Simulation summary

| crystal | symmetry | system | theory | Seebeck coefficient S at 600 K and zero doping [μV/K] |
|---|---|---|---|---|
| CuGePS | R3m, no. 160 | temperature: 600, bands: hse06 | Boltzmann transport at a constant relaxation time (r2SCAN's bands fitted to HSE06's, with spin-orbit coupling) | -208 |
| BaIn2Sb4 | Pnma, no. 62 | temperature: 600, bands: hse06 | Boltzmann transport at a constant relaxation time (r2SCAN's bands fitted to HSE06's, with spin-orbit coupling) | -205 |